Calculated properties

| Crystal | Symmetry | Functional | Mean imaginary part of the interband dielectric function from 800 to 2500 nm |
|---|---|---|---|
| Co6NiRh | P-6m2 | DFT (r2SCAN) | 39 |
| tetragonal BaPt4Ga2 | P4_2/mnm, no. 136 | DFT (r2SCAN) | 26 |
| orthorhombic VRh4Zn3 | Pmmm, no. 47 | DFT (r2SCAN) | 38 |
| tetragonal ScTi3Rh4 | P4/mmm, no. 123 | DFT (r2SCAN) | 29 |